Calculated properties

Compound & Method & Remark & Result \\
\hline
film of tetragonal NaMgAs (001) on tetragonal AlInP2 (100) [zincblende (110)] & r2SCAN+rVV10 & - & work of separation W_sep 0.366 J m⁻²; shortest film–substrate distance 2.71 Å; interface dipole -1.45 eV \\
film of cubic RuTe2 (100) on tetragonal HgCdTe2 (001) [zincblende (100)] & r2SCAN+rVV10 & - & work of separation W_sep 0.662 J m⁻²; shortest film–substrate distance 2.76 Å; interface dipole 0.150 eV \\
film of orthorhombic NaAlF4 (010) on rhombohedral YOF (01-12) & r2SCAN+rVV10 & - & work of separation W_sep 0.296 J m⁻²; shortest film–substrate distance 2.44 Å; interface dipole -0.155 eV \\
film of cubic NbN (100) on monoclinic HgCdO2 (010) & r2SCAN+rVV10 & this method failed a lab check: work of separation & work of separation W_sep 2.77 J m⁻² \\
film of trigonal BaMg2Sb2 (10-11) on tetragonal ZnSb2O6 (100) & r2SCAN+rVV10 & - & work of separation W_sep 1.22 J m⁻²; shortest film–substrate distance 1.89 Å; interface dipole -2.29 eV \\
TaN-terminated Ta2N (−12−11) (ε-Fe2N type) covered by Na (110) & r2SCAN+rVV10 & - & work of separation W_sep 1.12 J m⁻²; interfacial work of adhesion (bounded above by 2γ of the metal) 0.526 J m⁻²; contact angle θ 0 °; interfacial distance 2.62 Å \\
R-3 CaMgC2O6(10-14) on P42/mnm SnO2(100) & r2SCAN+rVV10 & - & work of separation W_sep 1.06 J m⁻²; shortest film–substrate distance 2.03 Å; interface dipole -1.19 eV \\
F-43m CdTe(110) on R-3m NaHoS2(10-14) & r2SCAN+rVV10 & - & work of separation W_sep 0.317 J m⁻²; shortest film–substrate distance 2.64 Å; interface dipole 0.367 eV \\